Computed values

DFT-HSE06 run on Pb4Al6O12Te [I-43m] finished: calculated band gap = 3.19 eV
r2SCAN+rVV10 run on Mg2PdAgGeSb [I2_12_12_1] finished: bulk modulus = 81 GPa
r2SCAN+rVV10 run on Tl2PdAs4Se6S2(100) surface [Cm] finished: surface energy = 0.23 J/m²
DFT-r2SCAN run on FeZn3 [R-3m] finished: shear modulus = 56 GPa, Young's modulus = 144 GPa
Boltzmann equation in r2SCAN, with Zn's mass set to 9 run on ZnBeO2 [I-42d], temperature: 300, grain: 20, mass of: Zn, mass: 9.0 finished: mean lattice thermal conductivity in grains of 20 nm at 300 K by the Boltzmann equation in r2SCAN, with one element's mass changed = 19.09 W/(m K)
BSE on r2SCAN run on (NO)2(B2F7)(BF4) [C2] finished: linear dichroism of the O K edge = 9.62 Mb, depth of the O K edge's first peak under the conduction band by the Bethe-Salpeter equation = 8.0 eV
DFT-HSE06 run on Ag3SbS4 [Pmn2_1] finished: calculated band gap = 1.19 eV
vdW-DF3-opt2 run on Hf2AsN2 [R-3m] finished: volume = 15.2 Å³ per atom